Relaxed structures from a DFT study of these cases:
- an O vacancy with added 2 H near the interface of Al-doped HfO2/SiO2 on Si(001)
- an O vacancy near the interface of Al-doped HfO2/SiO2 on Si(001)

They can include metastable forms and reference structures, such as a clean host or a free molecule. Learned potentials proposed many of the starting structures, and made any amorphous part.

A periodic cell (Al4H6Hf30O129Si122, charge +1, net moment 1 μB), relaxed in HSE06:
291
Lattice="10.8885 0 0 0 10.8885 0 1.0586 -0.7859 38.2747" pbc="T T T"
O 2.978 2.802 0.151
Si 9.402 9.182 0.314
Si 1.963 1.556 0.408
Si 9.946 4.243 0.485
Si 6.457 0.758 0.596
Si 1.214 6.486 0.55
Si 7.252 6.924 0.564
Si 4.099 3.845 0.687
Si 4.808 9.933 0.67
Si 0.221 2.601 1.679
Si 8.314 10.763 1.718
Si 0.095 8.12 1.762
Si 5.681 8.116 1.841
Si 2.983 10.849 1.8
Si 5.631 2.574 1.876
Si 2.862 5.418 1.863
Si 8.4 5.361 1.854
Si 9.709 1.268 3.042
Si 1.54 9.469 3.069
Si 1.522 3.969 3.162
Si 7.008 3.988 3.152
Si 4.261 6.778 3.159
Si 9.699 6.759 3.221
Si 7.044 9.425 3.225
Si 4.245 1.292 3.272
Si 0.179 -0.068 4.444
Si 5.64 -0.093 4.549
Si 8.38 2.629 4.475
Si 0.18 5.357 4.516
Si 5.624 5.373 4.485
Si 2.882 8.128 4.49
Si 2.875 2.661 4.57
Si 8.353 8.079 4.598
Si 1.544 6.737 5.85
Si 1.504 1.279 5.876
Si 7.003 1.297 5.858
Si 4.264 4.034 5.867
Si 9.697 4.004 5.872
Si 6.958 6.714 5.903
Si 4.242 9.455 5.889
Si 9.734 9.473 5.862
Si 2.876 -0.069 7.24
Si 8.355 -0.066 7.205
Si 11.047 2.647 7.238
Si 5.623 2.659 7.205
Si 2.906 5.391 7.212
Si 8.329 5.353 7.245
Si 5.591 8.085 7.247
Si 11.065 8.09 7.209
Si 4.256 1.309 8.576
Si 9.68 1.283 8.589
Si 1.542 4.029 8.562
Si 6.957 4 8.598
Si 4.232 6.727 8.607
Si 9.692 6.748 8.585
Si 1.507 9.444 8.584
Si 6.978 9.477 8.56
Si 11.02 -0.093 9.939
Si 5.631 -0.048 9.929
Si 8.305 2.621 9.94
Si 2.889 2.671 9.932
Si 11.076 5.387 9.924
Si 2.857 8.091 9.938
Si 8.313 8.119 9.934
Si 5.597 5.365 9.952
Si 1.51 1.28 11.243
Si 9.692 3.999 11.219
Si 4.242 9.465 11.229
Si 4.245 4.012 11.327
Si 1.514 6.749 11.335
Si 6.937 6.768 11.283
Si 9.64 9.475 11.34
Si 6.969 1.287 11.36
Si 8.354 5.387 12.537
Si 2.907 -0.058 12.568
Si 11.008 2.613 12.578
Si 5.531 8.121 12.639
Si 5.607 2.664 12.707
Si 2.906 5.397 12.683
Si 11.006 8.112 12.677
Si 8.284 -0.086 12.773
Si 1.495 3.982 13.889
Si 1.541 9.493 13.935
Si 4.228 1.263 14.014
Si 6.981 4.126 13.958
Si 9.627 6.726 13.994
Si 9.674 1.322 14.077
Si 4.228 6.763 14.105
Si 6.848 9.427 14.096
Si 2.665 2.484 15.237
Si 10.837 5.116 15.202
Si 7.803 7.596 15.195
Si 0.521 0.232 15.256
Si 8.545 3.024 15.279
Si 6.108 5.894 15.255
Si 2.962 8.315 15.382
Si 5.195 10.521 15.427
O 9.713 4.067 15.748
O 1.569 1.377 15.768
O 4.081 9.402 15.875
H 3.269 3.131 16.431
O 0.75 5.611 16.532
H 8.151 7.93 16.596
O 7.802 2.625 16.686
O 2.19 7.775 16.737
O 11.034 10.356 16.658
O 5.855 5.461 16.828
O 5.637 0.293 16.853
Si 1.106 6.84 17.493
O 9.81 1.449 17.843
O 10.613 7.592 17.871
Si 10.482 0.009 18.056
Si 8.354 2.084 18.095
Si 6.023 0.106 18.405
Si 5.434 5.502 18.366
O 3.908 4.965 18.473
O 9.414 9.818 18.598
O 7.36 0.969 18.659
O 6.301 9.44 18.723
O 1.696 6.266 18.892
O 5.621 6.969 19.019
Si 9.672 8.27 18.983
O 8.197 7.626 19.11
O 0.71 0.173 19.232
O 8.527 3.206 19.25
O 6.299 4.488 19.266
O 4.935 0.671 19.465
Si 2.666 5.131 19.481
Si 6.682 8.092 19.507
O 1.849 3.726 19.71
H 3.652 2.037 19.994
Si 7.534 4.059 20.181
O 10.454 8.239 20.406
Si 11.331 0.696 20.745
O 8.378 5.324 20.751
O 9.704 1.032 20.95
O 3.403 2.118 20.937
Si 1.766 2.664 20.947
O 3.259 5.575 20.931
O 6.585 8.287 21.112
O 7.028 0.171 21.36
Hf 5.091 0.736 21.464
O 6.933 3.228 21.456
O 0.75 10.412 21.835
Si 8.498 0.521 21.867
Si 9.043 5.787 22.141
O 10.65 5.618 22.208
Hf 10.894 8.584 22.241
O 3.971 10.278 22.199
O 1.427 3.349 22.341
O 1.972 7.993 22.294
O 8.859 7.395 22.425
Al 7.593 8.624 22.448
Hf 3.154 6.523 22.606
O 8.966 9.922 22.557
O 8.262 1.407 23.23
O 5.341 1.673 23.301
Al 0.669 4.591 23.289
O 8.287 4.875 23.282
Hf 6.973 3.081 23.447
O 4.387 7.76 23.473
Hf 2.969 9.513 23.68
O 2.03 5.607 23.992
O 7.029 9.076 24.093
O 0.887 9.125 24.265
O 5.285 3.866 24.377
H 11.105 -0.06 24.482
O 10.476 0.685 24.609
O 10.527 3.976 24.597
Hf 8.47 -0.271 24.687
O 2.821 0.464 24.66
O 10.107 6.818 24.711
Hf 4.02 2.185 24.875
O 2.276 3.214 24.898
Hf 8.911 5.311 25.337
O 6.997 6.273 25.327
Hf 5.616 7.915 25.277
O 7.687 3.532 25.378
Hf 11.366 2.34 25.527
O 3.994 9.265 25.451
O 7.582 0.937 25.811
O 4.345 6.243 25.812
Hf 10.994 8.087 25.9
Hf 2.548 5.07 25.985
O 9.396 9.475 26.023
Hf 5.84 4.771 26.172
O 4.521 1.248 26.553
O 4.002 3.806 26.706
Hf 3.01 -0.254 26.774
O 1.588 1.334 26.867
O 1.431 6.646 26.87
O 10.128 2.27 27.136
O 1.084 4.077 27.085
O 6.38 8.507 27.058
O 1.501 9.235 27.103
Hf 8.142 2.295 27.177
O 8.638 4.661 27.418
O 9.78 7.412 27.491
O 6.325 3.235 27.57
O 6.13 5.844 27.939
Hf 10.489 5.494 28.023
Hf 8.719 9.153 28.004
O 3.879 9.082 28.211
O 8.064 0.279 28.286
Hf 4.542 2.374 28.393
Hf 1.156 2.479 28.574
Hf 2.053 7.928 28.608
O 3.087 0.792 28.667
Hf 5.67 7.665 28.777
O 3.631 6.586 28.996
O 10.247 9.612 29.126
O 2.862 3.362 29.161
Hf 7.177 4.674 29.201
O 8 2.747 29.393
O 7.678 8.177 29.376
O 5.49 0.86 29.46
O 10.962 3.993 29.481
O 11.623 6.605 29.532
O 5.292 3.843 29.83
Hf 3.864 -0.607 29.938
O 8.965 5.668 29.853
Hf 7.476 0.973 30.033
O 1.933 9.392 30.105
Hf 3.687 5.022 30.241
O 0.851 1.391 30.311
O 6.48 6.276 30.456
O 5.083 8.658 30.498
Hf 10.953 -0.545 30.78
Al 8.118 7.032 30.8
Hf 10.977 5.33 31.037
O 8.976 0.107 31.098
O 2.023 4.893 31.406
O 3.872 -0.073 31.807
O 6.624 0.32 31.824
O 4.085 6.154 31.824
Al 1.226 2.109 31.93
O 7.519 8.218 32.032
O 9.509 6.579 32.075
O 10.929 3.432 32.321
Hf 5.472 7.618 32.308
O 10.115 9.125 32.283
O 0.959 7.051 32.525
O 11.473 0.581 32.646
O 2.772 2.453 32.617
Si 5.207 0.029 32.666
Hf 7.989 10.005 32.784
Si 10.407 7.659 32.946
O 7.285 3.442 33.162
O 6.296 6.041 33.241
O 5.735 9.498 33.239
Hf 2.589 6.025 33.261
O 3.569 8.002 33.389
O 5.148 1.406 33.472
O 4.684 3.933 33.517
O 9.175 1.396 33.579
Si 3.952 2.483 33.705
Si 6.195 4.545 33.776
Si 10.692 0.9 34.043
Si 10.985 3.691 33.994
Si 8.317 2.709 34.204
O 1.09 4.897 34.161
O 9.455 3.834 34.522
O 10.145 7.935 34.535
O 11.436 2.226 34.605
O 7.638 -0.467 34.699
O 3.532 -0.449 34.679
Si 3.229 8.858 34.743
O 10.653 -0.375 35.003
O 3.465 5.868 35.02
O 1.641 8.648 34.977
O 3.517 2.105 35.227
O 6.586 4.55 35.323
O 7.549 2.042 35.44
Si 11.034 8.985 35.467
Si 7.104 0.527 35.87
Si 3.902 0.643 35.858
O 4.034 8.211 35.974
O 5.493 0.495 36.144
Si 3.896 6.633 36.36
Si 6.369 4.944 36.853
O 5.305 6.146 36.958
O 2.926 0.258 37.102
O 10.883 8.877 37.053
O 7.845 0.225 37.268
H 10.35 2.912 37.541
O 7.754 5.431 37.481
O 2.794 6.496 37.509
H 5.593 8.84 37.526
O 5.847 3.638 37.611
O 1.231 4.567 38.271
O 9.366 7.24 38.269
